DFT results

Task: estimate the SCAN result for cubic CdS in No. 216 ((111) biaxial strain, ε = +1%).
Answer: calculated direct gap Eg,dir 1.351 eV
Experimentally, unstrained CdS (sphalerite, F-43m) has a band gap of 2.42 eV (298 K).

Task: estimate the PBEsol result for MnTe in No. 119.
Answer: magnetic moment 0.00 μB/atom

Q: What does PBEsol give for MgCdSi2P4 in I-4?
A: The c13 is 65.96 GPa, the c33 is 95.69 GPa, the c44 is 51.01 GPa, the VRH Poisson's ratio is 0.302, the isotropic aggregate VP is 6.372 km s⁻¹ and the speed of sound (shear waves, polycrystal) is 3.393 km s⁻¹.

Q: What does rVV10 give for SiTeH2 in Cm (remark: doubtful)?
A: The lattice parameter c is 7.479 Å.

Task: estimate the r2SCAN result for TaW3 in No. 71 (+2% biaxial strain in (001), no Poisson relaxation).
Answer: softest optical mode frequency at q = 0 (negative if unstable) 147.4 cm^-1

Task: estimate the OFR2 result for Pd3PtSr2 in No. 166.
Answer: N(E) within ~0.2 eV of EF 0.509 states/eV per atom

Q: What does PBEsol give for Ru2Y2Zn in No. 71 (remark: without LO-TO splitting)?
A: The maximum zone-center phonon frequency (no LO-TO splitting) is 223 cm^-1.

Q: What does r2SCAN+D3(BJ) give for S4Se2Ti3 in No. 12 (pressure: 2 GPa)?
A: The softest optical mode frequency at q = 0 (negative if unstable) is 114.1 cm^-1.

Task: estimate the MACE-MPA-0 (machine-learned potential) result for NTi2Zn MAX phase (-2.4% axial strain in the [1-100] direction) (remark: without LO-TO splitting).
Answer: maximum zone-center phonon frequency (no LO-TO splitting) 501 cm^-1

Task: estimate the r2SCAN result for Cr3N2 in No. 166 (-2.4% axial strain in the [1-100] direction).
Answer: softest optical mode frequency at q = 0 (negative if unstable) 162.3 cm^-1

Task: estimate the r2SCAN result for GeIrLa in No. 109.
Answer: N(E) within ~0.2 eV of EF 0.441 states/eV per atom, direction-averaged Drude plasma frequency 2.256 eV, Drude ħω_p (ab-plane component) 2.243 eV, ωp ∥ c 2.282 eV, bulk resistivity × MFP, directional mean 38.88 10⁻¹⁶ Ω m² and bulk resistivity × MFP, basal plane 35.20 10⁻¹⁶ Ω m²

Q: What does r2SCAN give for FeSn4 in I4/mmm?
A: The volume per atom is 22.9 Å³/atom.

Q: What does r2SCAN give for Cr2CSn in P63/mmc (remark: doubtful: the run may have ended in a false, metastable or unconverged electronic or spin state)?
A: The enthalpy of formation is 0.10 eV atom⁻¹.

Task: estimate the MACE-MPA-0 (machine-learned potential) result for CaPbSr2Te4 in No. 10.
Answer: K0 36 GPa

Q: What does LDA give for ordered In0.4Al0.6N in No. 119?
A: The volume per atom is 12.0 Å³/atom.

Task: estimate the PET-MAD-S 1.6+D3(BJ) (machine-learned potential) result for F3INV in No. 2.
Answer: volume per atom 18.3 Å³/atom

Q: What does rVV10 give for BiS2SbTe in No. 8?
A: The volume per atom is 28.7 Å³/atom.

Task: estimate the MS-PBEl result for Ag2CsLiTe2 in No. 164.
Answer: calculated direct gap Eg,dir 0.881 eV

Q: What does PET-OMat-S (machine-learned potential) give for Cs2LiNaS2 in No. 115?
A: The softest optical mode frequency at q = 0 (negative if unstable) is 50.81 cm^-1.

Task: estimate the PBEsol result for Se3W in No. 204.
Answer: modulus of rigidity (Hill average) 61.27 GPa, Young's modulus (Voigt–Reuss–Hill average) 149.8 GPa, c11 187.9 GPa, c12 40.89 GPa, c44 54.24 GPa and VRH Poisson's ratio 0.222

Task: estimate the SevenNet-0 (machine-learned potential) result for BiCsF6Rb2 in No. 146.
Answer: K0 24 GPa

Q: What does r2SCAN give for As3B7N4 in No. 119 (remark: without LO-TO splitting)?
A: The maximum zone-center phonon frequency (no LO-TO splitting) is 1026 cm^-1.

Task: estimate the HSE06 result for CdSe2Te3Zn4 in No. 160.
Answer: calculated band-gap energy 1.52 eV

Q: What does SCAN+rVV10 give for Y2CN2O2 in P-3m1 (+6.75% shear strain between [11-20] and [1-100])?
A: The ΔE vs. the undeformed cell is 10.04 meV per atom and the τ_shear is 3.281 GPa.